First-principles data

## YNi2Sn2 in I4/mmm
r2SCAN results
DOS at EF: 0.63 per eV per atom

## WPd6Pt2 in C2/m
r2SCAN results
DOS at EF: 0.69 per eV per atom

## In11Sn in P6/mmm
r2SCAN results
DOS at EF: 0.46 per eV per atom

## Sr4Ga2Si5 in P2/m
r2SCAN results
DOS at EF: 0.32 per eV per atom

## MgTiCo2 in P4/mmm
r2SCAN results
DOS at EF: 0.26 per eV per atom

## Mg2Ni7P4 in Pmn21
r2SCAN results
DOS at EF: 0.50 per eV per atom

## Ca2LaAl in P4mm
r2SCAN results
DOS at EF: 0.51 per eV per atom

## BaLaPdSe3 in Cmcm
r²SCAN+rVV10 results
DOS at EF: 0.74 per eV per atom